First-principles data

Compound, System, Functional, Remark, Result
gaseous HCOF⁻, "doublet, anion of: formyl fluoride", ωB97X-D3(BJ), the ion is at best metastable, H Hirshfeld spin population 0.09; F Hirshfeld spin population 0.07
gaseous SiHCl2Br⁺, "doublet, cation of: bromodichlorosilane", ωB97X-D3(BJ), -, H Hirshfeld spin population 0.00; lowest Hirshfeld spin population on a single Cl atom 0.00; max. Hirshfeld spin on any one Cl atom 0.31; Br Hirshfeld spin population 0.68
gaseous CHFCl2⁻, "doublet, in loosely held pieces, anion of: dichlorofluoromethane", ωB97X-D3(BJ), -, H Hirshfeld spin population 0.04; F Hirshfeld spin population 0.11; lowest Hirshfeld spin population on a single Cl atom 0.01; max. Hirshfeld spin on any one Cl atom 0.14